Simulation summary

harmonic transition-state theory on r²SCAN+rVV10//rev-vdW-DF2 predicts that cyclo[CCH₂CH₂CHCHCH₂CH₂CH]* → cyclo[CCCH₂CH₂CHCHCH₂CH₂]* + H* on Ir(100) (remark: the same calculation in rev-vdW-DF2 missed its lab check on barriers) has a log10 of the forward rate constant in s⁻¹ at 200 °C of 13.0, a log10 of the forward rate constant in s⁻¹ at 300 °C of 13.0, a log10 of the forward rate constant in s⁻¹ at 400 °C of 13.1 and a log10 of the site-normalized backward rate constant in s⁻¹ at unit coverages, 300 °C of 4.5.